Calculated properties

Compound & Symmetry & Case & Functional & Remark & Result \\
\hline
S on the Si site at the Σ11 (113)[1$\bar{1}$0] symmetric tilt grain boundary of fluorite-structured CoSi$_{2}$ & - & number of solute atoms per unit GB area = 2.13 nm⁻² & r²SCAN & - & nearest-neighbour S–Co spacing (minimum) 2.16 angstrom; nearest-neighbour S–Si spacing (minimum) 2.18 angstrom; Δδ$_{n}$ (normal expansion, relative to clean GB) -0.02 angstrom \\
Heusler LiNi$_{2}$Sn & - & structure optimized with r2SCAN & LAK + Boltzmann transport with a constant mean free path & not checked against measurements; the lattice has imaginary phonons at 295 K in one or more functionals & [ρ(B) − ρ(0)]/ρ(0) (orbital, B ⊥ J, mean of three axes, Bλ = 100 T nm) 0.86 %; [ρ(B) − ρ(0)]/ρ(0) (orbital, B ⊥ J, mean of three axes, Bλ = 1000 T nm) 21 %; longitudinal orbital MR (three-axis average, field × mean free path = 100 T nm) 0.13 %; longitudinal orbital MR (three-axis average, field × mean free path = 1000 T nm) 3.8 % \\
Si$_{4}$O$_{5}$N$_{2}$/Si(001) interface with a nearby oxygen vacancy & - & site in the amorphous Si$_{4}$O$_{5}$N$_{2}$ film, 2.7 Å off interface 2, CN = 2 (Si) & HSE06 & one site in one model; one charge is only metastable; a lower state of another sort isn't counted; this method missed its lab check & Fermi energy relative to the Si VBM at which charge states +2 and +1 are equally stable -0.36 eV; E$_{C}$ − E$_{t}$ (+2/+1, Si) 1.49 eV; (+2/+1) charge transition level above the VBM of amorphous Si$_{4}$O$_{5}$N$_{2}$ 1.93 eV; trap depth below the conduction band of amorphous Si$_{4}$O$_{5}$N$_{2}$, +2/+1 transition 4.07 eV; Fermi energy relative to the Si VBM at which charge states +2 and 0 are equally stable -0.48 eV; E$_{C}$ − E$_{t}$ (+2/0, Si) 1.61 eV \\
zinc-blende BP & F-43m & interstitial Ru & r2SCAN with HSE06 band edges & a lower state may be missing & zero-phonon line (ZPL) for electron capture at q = +1 1.18 eV; E$_{rel}$ (e⁻ capture at q = +1) 0.24 eV; mean phonon energy of the q → q − 1 electron-capture transition with q = +1 46 meV; lower bound on the electron–phonon coupling strength (Huang–Rhys S) for electron capture at defect charge +1 5.3; classical barrier for nonradiative electron capture in the +1 charge state 0.91 eV; free-to-bound emission linewidth at 300 K (electron capture in charge state +1) 0.29 eV \\
amorphous multicomponent oxide with In, Ga and Zn cations in a mole ratio of 1:1:2 & - & O atom (bonded to 1 In, 1 Ga and 1 Zn; 3.08 Å from the defect) at interstitial H (charge +1; as a hydroxyl; nearest metals Zn at 2.3 Å, Zn at 2.5 Å, Ga at 2.5 Å, In at 2.9 Å and Ga at 3.0 Å) & r²SCAN & not checked against measurements; a learned potential made the glass; without the cell's charged background, about 0.2 eV higher per unit of positive charge; with the core hole its sign may differ & O 1s binding energy shift without final-state effects, relative to the O average in the defect-free film -0.21 eV; O 1s binding energy shift in the initial-state approximation, relative to the same atom without the defect 0.09 eV \\
amorphous multicomponent oxide with In, Ga and Zn cations in a mole ratio of 2:3:1 & - & Ga atom (neighbours O at 1.82, 1.83, 1.88 and 1.91 Å; H at 2.19 Å; nearest metal Ga at 3.06 Å; 2.19 Å from the defect) at interstitial H (charge 0; as H on metal; nearest metals Zn at 1.8 Å, Ga at 2.2 Å, In at 2.5 Å, Ga at 3.2 Å and Ga at 3.4 Å) & r²SCAN & a learned potential made the glass; the structure isn't a minimum in HSE06; this method's Ga and In couplings were 30 to 70% too small in two measured radicals; the isotropic part lacks core polarization; this form is never the stable one in HSE06 & ⁶⁹Ga Fermi-contact hyperfine constant -71.5 MHz; smallest-magnitude ⁶⁹Ga A-tensor principal value -63.1 MHz; principal value of A(⁶⁹Ga) with the second-largest magnitude -74.7 MHz; largest-magnitude principal value of the ⁶⁹Ga hyperfine tensor -76.7 MHz \\
Li/In co-doped rocksalt ZnO with 8.33% Li and 8.33% In on the cation sites & - & zero stress, one Zn$_{40}$Li$_{4}$In$_{4}$O$_{48}$ special quasirandom structure (SQS) & r2SCAN+rVV10 & - & Q$_{Bader}$(Zn), mean 1.33 e; Q$_{Bader}$(In), mean 1.92 e; Q$_{Bader}$(Li), mean 0.91 e; Q$_{Bader}$(O), mean -1.34 e \\
isolated system of one neutral vanadium atom and one neutral thallium atom & - & lowest electronic state found, relative to the separated-atom limit & scalar-relativistic ωB97M-V & not checked against measurements; lacks spin-orbit coupling, which matters here & interaction energy at a separation of 1 Å 181.2 eV; interaction energy at a separation of 1.1 Å 119.6 eV; interaction energy at a separation of 1.2 Å 80.57 eV; interaction energy at a separation of 1.3 Å 54.59 eV; interaction energy at a separation of 1.4 Å 36.90 eV; interaction energy at a separation of 1.5 Å 24.90 eV \\
single F-for-O substitution in an amorphous oxide with cation composition In:Ga:Zn = 3:1:2 & - & net charge +1, threefold-coordinated fluoride, F–Zn distance 2.10 Å, F–In distances 2.15 and 2.29 Å & r²SCAN & a learned potential made the glass & maximum harmonic wavenumber ν̃_max of the defect atoms, host held fixed 389 1/cm; net atomic charge of that F from Bader analysis -0.80 e \\
alpha-trisilicon tetranitride & P31c & hafnium replacing silicon (HfSi), 6c site, 4-fold coordinated by nitrogen, average site–N distance 1.74 Å & DD-RSH-CAM & spin-orbit coupling matters here, and is left out; less sure for a partly filled d or f shell & transition level ε(0/−) measured from the VBM 5.94 eV; transition level ε(0/−) measured down from the CBM 1.31 eV \\
wurtzite AlN with 12.5% Sr and 12.5% Sn on the cation sublattice & - & zero stress, one Al$_{36}$Sr$_{6}$Sn$_{6}$N$_{48}$ special quasirandom structure (SQS) & LDA & the same calculation in r2SCAN+rVV10 missed its lab check & k_t² 5.2 % \\
the gas-phase reaction TiEt(NMe2)3 → Ti(NMe2)3 + Et & - & - & ωB97M-V//PBE0-D3(BJ) & - & enthalpy of bond dissociation at 298 K 241.9 kJ/mol; Gibbs free energy change of the reaction at 298 K and 1 bar 187 kJ/mol; Gibbs free energy change of the reaction at 500 K and 1 bar 149 kJ/mol; Gibbs free energy change of the reaction at 700 K and 1 bar 112 kJ/mol \\
P21/c monoclinic phase of HfO$_{2}$ with Ti dopants occupying 6.25% of cation sites & - & epitaxially strained to the (001) plane of the polar phase at 0% biaxial strain, in its own lowest-energy orientation, single Hf$_{30}$Ti$_{2}$O$_{64}$ SQS & PBEsol & not checked against measurements & one third of the trace of the static dielectric tensor at fixed strain 19.5; clamped static out-of-plane κ for the long axis along the film normal and the 2-fold axis in the film plane 16.0; ⟨ε$_{∞}$⟩ 5.12; smallest principal component of the clamped static dielectric tensor 15.5; intermediate principal static dielectric constant (strain-clamped) 21.0; highest principal component of the static clamped-strain permittivity 21.9 \\
isolated system of one neutral tungsten atom and one neutral lead atom & - & lowest state found, V(r)/(Z_1Z_2e²/4πε_0r) & scalar-relativistic r2SCAN & not checked against measurements; lacks spin-orbit coupling, which matters here & screening function at an interatomic distance of 1.2 Å 0.00202; screening function at an interatomic distance of 1.3 Å 0.00145; screening function at an interatomic distance of 1.4 Å 0.00104; screening function at an interatomic distance of 1.5 Å 0.000735; screening function at an interatomic distance of 1.6 Å 0.000512; screening function at an interatomic distance of 1.8 Å 0.000228 \\
gaseous Fe(PF3)⁻ & - & quartet, anion of: (trifluorophosphine)iron & ωB97X-D3(BJ) & - & interatomic distance d(Fe-P) 2.073 angstrom \\
SiF$_{2}$ adsorbed at the (011) face of IrSi with Si termination (axis convention b < a < c) & - & - & detailed balance with unit sticking on RPBE//rev-vdW-DF2 & the same calculation in rev-vdW-DF2 missed its lab check on binding energies & log10 k$_{des}$(200 °C) in s⁻¹ -6.5; log10 k$_{des}$(300 °C) in s⁻¹ -2.4; log10 k$_{des}$(400 °C) in s⁻¹ 0.4 \\
alpha-aluminium oxide & - & zirconium replacing aluminum (ZrAl), q = +1, defect density 1×10²⁰ cm⁻³, RTA at 300 K, without phonon-carrier scattering & HSE06 (partly with r2SCAN force constants) + T-matrix and Boltzmann transport & the same calculation in r2SCAN missed its lab check on dopants that give free carriers; the defect's scattering is probably a little low & frequency below which phonons contribute 50% of κ$_{L}$ 4.5 THz; MFP below which phonons contribute 50% of the lattice thermal conductivity 40 nm \\
cubic gallium(III) phosphide & - & vacancy on the phosphorus sublattice (VP), charge -2, spin 1/2, about C2 symmetry, nucleus: Ga with 4 P at 2.37 to 2.39 Å, 4.26 Å from the atom with the most spin, mean of 2 alike & DD-PBE0 on HSE06 geometries & this charge is never the stable one & spin-up minus spin-down electron count in the atom's Voronoi cell 0.028 electrons \\
aqueous B(OH)$_{2}$-OB(OH)$_{2}$ + H$_{3}$PO$_{4}$ reaction (B–O cleavage, B$_{2}$O$_{3}$ cluster model) & - & 3 additional explicit H₂O, etchant at 1 mol L⁻¹, associative reaction path & ωB97M-V/SMD//B3LYP-D4 & this method missed its lab check; the change with temperature is unreliable & Gibbs free energy barrier at 80 °C (largest rise from the reactants or any preceding minimum) 57.4 kJ/mol; log₁₀(k$_{TST}$/s⁻¹) per bond (80 °C, [etchant] = 1 M) 4.4; Gibbs free energy barrier at 160 °C (largest rise from the reactants or any preceding minimum) 74.2 kJ/mol; log₁₀(k$_{TST}$/s⁻¹) per bond (160 °C, [etchant] = 1 M) 4.0 \\
P21/c-Hf$_{0.5}$Zr$_{0.5}$O$_{2}$ & - & epitaxially strained to the (011) plane of the polar phase at +1% biaxial strain, in its own lowest-energy orientation, single Hf$_{16}$Zr$_{16}$O$_{64}$ SQS & r²SCAN & not checked against measurements & one third of the trace of the static dielectric tensor at fixed strain 20.5; static permittivity normal to the film (at fixed strain, with its long axis in the film's plane and its twofold axis at about 45° to the film's normal) 22.7; ⟨ε$_{∞}$⟩ 4.75; smallest principal component of the clamped static dielectric tensor 15.3; intermediate principal static dielectric constant (strain-clamped) 22.7; highest principal component of the static clamped-strain permittivity 23.5 \\
a-InGaZnO$_{4}$ at a low density of 5.53 g/cm³ & - & Ga atom (bonded to 4 O; 3.99 Å from the defect) at an O vacancy holding two H (charge +2; as one H on metal and a hydroxyl; the missing O was bonded to 2 In, 1 Ga and 1 Zn; nearest metals Ga at 1.7 Å, Zn at 2.0 Å, In at 2.6 Å, In at 2.9 Å and Ga at 3.1 Å) & r²SCAN & not checked against measurements; a learned potential made the glass; without the cell's charged background, about 0.2 eV higher per unit of positive charge; with the core hole its sign may differ & Ga 1s binding energy shift without final-state effects, relative to the Ga average in the defect-free film 0.29 eV; Ga 1s binding energy shift in the initial-state approximation, relative to the same atom without the defect 0.07 eV \\
gaseous TaH2⁻ & - & triplet, anion of: tantalum dihydride & ωB97M-V//ωB97X-D3(BJ) & the singlet is spin-contaminated, so the true gap is probably about twice this; a ground state's spin is unsure & singlet–triplet electronic energy gap (E$_{S}$ − E$_{T}$) 0.30 eV \\
isolated Cu adatom on Cu(100) with in-surface Pd at a concentration of 1/4 ML & - & - & transition-state theory on PBEsol with r2SCAN+rVV10's prefactor & not checked against measurements; the added element's arrangement is assumed & hopping rate per path in the easiest direction at 25 °C 70 s⁻¹; hopping rate per path in the easiest direction at 100 °C 10000 s⁻¹; hopping rate per path in the easiest direction at 250 °C 2.9e+06 s⁻¹; hopping rate per path in the easiest direction at 400 °C 6.6e+07 s⁻¹ \\
freestanding (001)-oriented tetragonal ZrO$_{2}$ (P42/nmc) thin film with a thickness of 2 cation layers & - & 2 O removed from each face of the 26 Å² slab cell with 2 F added for each one, indexed using cell edges of 3.6, 3.6 and 5.2 Å & r2SCAN+rVV10 & not checked against measurements; the film left that phase as it relaxed, and what it became depends on the search & interlayer spacing between cation layers 1 and 2 (numbered from the surface, averaged over both faces) 2.707 angstrom \\
an O vacancy in a stack of amorphous SiO2 between TiN(001) electrodes with 1.7 more O per nm² & - & 3.8 Å from the electrode's outer plane at interface 2, in the amorphous SiO2, at a site bonded to 2 Si, 8.6×10¹³ per cm² & LAK & one site in one model; not checked against measurements & E$_{f}$(E$_{F}$,electrode) relative to molecular O$_{2}$ 4.94 eV; scavenging energy of this site's O into the electrode onto an inner N site, the displaced N moving towards or into the interface (negative if favorable) 2.75 eV; O scavenging energy, site to pre-existing electrode N vacancy (negative if favorable) 0.42 eV; ΔE for O transfer from this site to the nearest interface (negative = exothermic) 0.62 eV \\
substitutional Mo on the Si sublattice at the (211) twin boundary in C11b MoSi$_{2}$ & - & one antisite atom per 0.85 nm² & r²SCAN & not checked against measurements & Rice-Wang Δ(2γ_int) per antisite atom, negative if embrittling, for the as-cleaved site of the antisite atom 0.80 eV; change in the work of separation per area (antisite atom left where the cleavage finds it) 0.15 J/m²; free-surface segregation energy from a substitutional site in bulk MoSi2 (negative if bound) (antisite atom left where the cleavage finds it) -2.34 eV \\
monoclinic P21/c HfO$_{2}$ with 12.5% cation-site Y doping and 3.12% of O sites vacant for charge compensation & - & zero stress, one Hf$_{28}$Y$_{4}$O$_{62}$ special quasirandom structure (SQS) & r2SCAN+rVV10 & - & effective coordination number of yttrium 6.6; d$_{mean}$(Y), bond length 2.272 angstrom; effective coordination number of hafnium 6.5; d$_{mean}$(Hf), bond length 2.120 angstrom; effective coordination number of oxygen 3.4; d$_{mean}$(O), bond length 2.133 angstrom \\
bare NiAl(110) & - & reaction MoCl5 → MoCl4* + Cl*, 0.92 nm² cell & optB88-vdW//r2SCAN+rVV10 & not checked against measurements & ΔE$_{rxn}$ (separated reactants → adsorbed products, surface annealed) -3.27 eV \\
cod adlayer on Rh(111) & - & 1.01 nm² cell, cod: 1,5-cyclooctadiene & r2SCAN+rVV10//rev-vdW-DF2 & not checked against measurements; the slab's lower magnetic state isn't used & ΔE$_{ads}$ per adsorbate (mean, 1.0 nm^-2, negative = exothermic) -2.57 eV; ΔE$_{ads}$ per adsorbate (mean, 2.0 nm^-2, negative = exothermic) -2.13 eV; ΔE$_{ads}$ per adsorbate (mean, 3.0 nm^-2, negative = exothermic) -1.99 eV \\
an O vacancy near the interface of amorphous SiO2 on amorphous InGaZnO4 & - & 0.8 Å into the amorphous InGaZnO4 from interface 1, total charge +1, reaction: H in the O vacancy → the vacancy + H on a nearby anion & HISS + transition-state theory with a kT/h prefactor & one path at one site in one model; not checked against measurements & common logarithm of the forward rate coefficient in s⁻¹, with zero-point correction, at 125 °C -16.5; common logarithm of the forward rate coefficient in s⁻¹, with zero-point correction, at 400 °C -4.3 \\
polar Pca2₁ Hf$_{0.75}$Zr$_{0.25}$O$_{2}$ containing La on 6.25% of cation sites together with compensating O-site vacancies on 1.56% of O sites & - & 0 GPa, Hf$_{23}$Zr$_{7}$La$_{2}$O$_{63}$ quasirandom supercell, single configuration, single domain, 1-axis on the long axis, 3-axis on the polarization vector as defined from cubic fluorite & LDA & not checked against measurements & e33 piezoelectric coefficient -1.59 C m⁻²; e31 piezoelectric coefficient -1.20 C m⁻²; e32 piezoelectric coefficient -1.48 C m⁻²; e15 piezoelectric coefficient -0.17 C m⁻²; e24 piezoelectric coefficient 0.68 C m⁻² \\
alpha-quartz silicon dioxide & - & copper replacing silicon (CuSi), charge -1, spin 1, about C2 symmetry, nucleus: Cu with 4 O at 1.81 to 1.82 Å, part of the defect and with the most spin & DD-PBE0 on HSE06 geometries & not checked against measurements & nuclear quadrupole coupling constant e²qQ/h of ⁶³Cu -65.0 MHz \\